EtOH adsorbed on Si(110), with one H on each top Si atom, coverage 0.80 per nm², intact | HSE06-D3//r2SCAN+rVV10 (remark: not checked against measurements) | adsorption energy (negative if bound): -0.26 eV
gas-phase ligand exchange Ni(CH2CHCH2)Cp + Al(CH3)3 → Ni(CH3)Cp + Al(CH2CHCH2)(CH3)2 | collision-limit rate theory on ωB97M-V//ωB97X-D3(BJ) (remark: not checked against measurements; no saddle was found, and the real rate may be far lower; needs a change of spin, so may be far slower) | log10 of an upper bound on the reaction probability per collision (100 °C, triplet path, high-pressure limit): -11.4 | log10 of an upper bound on the reaction probability per collision (200 °C, triplet path, high-pressure limit): -8.5 | log10 of an upper bound on the reaction probability per collision (300 °C, triplet path, high-pressure limit): -6.6 | log10 of an upper bound on the reaction probability per collision (400 °C, triplet path, high-pressure limit): -5.3
hexagonal 4H-PrScO3, fully optimized at 0 GPa | PBEsol (remark: not checked against measurements; the 4H hexagonal cell's phonons weren't tested) | energy relative to the perovskite phase: 600.4 meV per formula unit
bare tungsten(110), pentakis(dimethylamido)tantalum adsorbed on a full inhibitor layer of acetylacetone (enol) (bound by Hacac → C5H7O2* + ½ H2; 2.7 per nm²), 1.48 nm² surface unit cell | transition-state theory on optB88-vdW//r2SCAN+rVV10 (remark: not checked against measurements; with estimated vibrations) | Arrhenius activation energy of molecular desorption (250 °C): 0.88 eV | log10 of the rate constant of molecular desorption in s⁻¹ (150 °C): 9.2 | log10 of the rate constant of molecular desorption in s⁻¹ (250 °C): 11.2 | log10 of the rate constant of molecular desorption in s⁻¹ (350 °C): 12.5
a 5-layer stack of BN in Ab Ca Bc Ab Ba stacking, sites lettered from the bottom, anions in capitals | optB86b-vdW (remark: not checked against measurements) | valence band maximum relative to the vacuum above: -6.009 eV | conduction band minimum relative to the vacuum above: -1.984 eV
amorphous In-Ga-Zn oxide (In:Ga:Zn = 2:1:1), O atom (bonded to 1 In, 1 Ga and 1 Zn at 1.82 to 2.06 Å), defect-free, quenched sample 7 | r²SCAN (remark: such values missed their lab check; a learned potential made the glass) | quadrupole coupling C_Q of ¹⁷O: 5.23 MHz | field-gradient asymmetry η: 0.54
amorphous InGaZnO4, Zn atom (bonded to 4 O at 1.90 to 2.14 Å), defect-free, quenched sample 2 | r2SCAN with semicore states (remark: such values missed their lab check; a learned potential made the glass) | quadrupole coupling C_Q of ⁶⁷Zn: -25.6 MHz
interstitial H near the interface of amorphous Al2O3 on amorphous In3GaZn2O8, 5.8 Å into the amorphous Al2O3 from interface 1, bonded to 1 O at charge +1, bonded to 2 Al at charge -1 | HSE06 (remark: one site in one model; shallow levels aren't counted; its depth differs with its charge) | stable charge across the gap of amorphous In3GaZn2O8: 1 e
tetragonal ZrO2 (P42/nmc) with Ce on 12.5% of cation sites in a layer-by-layer filling of adjacent cation planes normal to the polar phase's c axis, Zr28Ce4O64 supercell, cell shape and volume relaxed to zero stress | HSE06 (remark: the same calculation in r2SCAN+rVV10 missed its lab check) | mean static permittivity (at fixed strain): 51.8 | lowest principal static permittivity (at fixed strain): 20.5 | middle principal static permittivity (at fixed strain): 64.2 | highest principal static permittivity (at fixed strain): 70.6
polar orthorhombic (Pca21) Hf0.5Zr0.5O2 with Ga on 6.25% of the cation sites and compensating vacancies on 1.56% of the O sites, (001) film at 0% biaxial strain, one quasi-random Hf15Zr15Ga2O63 cell, uniform polarization reversal with oxygen crossing the cation planes, through Pbcm | r2SCAN+rVV10 (remark: this method missed its lab check; real films switch at far lower fields) | intrinsic coercive field from the path's steepest slope (forward): 16.5 MV/cm | intrinsic coercive field from the path's steepest slope (backward): 14.5 MV/cm
SiMe2Cl2 adsorbed on Ir(111), with a quarter layer of O in fcc hollows (2×2), coverage 0.98 per nm², reacted: split into SiC2H6Cl (on Ir and O) and Cl (on Ir), 1 Si-Cl bond opened | vdW-DF2 (remark: not checked against measurements; other products may be lower) | reactive adsorption energy from the gas (negative if exothermic): -1.16 eV
hydroxylated (-111)-oriented monoclinic HfO2 surface with 2.3 × 10¹⁴ terminal and 2.3 × 10¹⁴ bridging OH per cm², band of the skeletal bend at C bonded to C and three F (mixed with the skeletal bend at Hf bonded to seven O; skeletal bend at C bonded to C and two O; the 4th highest in wavenumber of 4 such; one mode per cell) at the reacting site after the step OH* + CF3COOH → O2CCF3* + H2O, 1.3 nm² supercell | r2SCAN+rVV10 (remark: such values missed their lab check in r2SCAN+rVV10; the product may have lower forms) | harmonic wavenumber: 330 cm-1 | harmonic wavenumber with D in place of H: 330 cm-1